First-principles data

Task: estimate the r2SCAN result for Pt4AgAu4 in I4/mmm.
Answer: mean interband ε2 from 800 to 2500 nm 37

Task: estimate the r2SCAN result for orthorhombic Zr4C2P in Cmcm.
Answer: mean interband ε2 from 800 to 2500 nm 33

Task: estimate the r2SCAN result for tetragonal Ho2MgGe2 in P4/mbm.
Answer: mean interband ε2 from 800 to 2500 nm 17

Q: What does r2SCAN give for tetragonal LaCuGeN in P4/nmm?
A: The mean interband ε2 from 800 to 2500 nm is 8.8.

Q: What does r2SCAN give for tetragonal Zr4RhCd in P4/mmm?
A: The mean interband ε2 from 800 to 2500 nm is 36.

Q: What does r2SCAN give for BaMg3Rh2 in P6/mmm?
A: The mean interband ε2 from 800 to 2500 nm is 31.

Task: estimate the r2SCAN result for rhombohedral Ca4Pt2AgAu in R-3m.
Answer: mean interband ε2 from 800 to 2500 nm 15

Task: estimate the r2SCAN result for Ag2Au3 in C2/m.
Answer: mean interband ε2 from 800 to 2500 nm 16